DFT results

Task: estimate the LDA result for HfMoZrCN2 [Cmcm, orthorhombic] (remark: doubtful: it includes the strain energy of another functional's geometry).
Answer: energy of mixing from Hf2ZrCN2 and Mo2ZrCN2 in the I4/mmm structure -3.618 meV/atom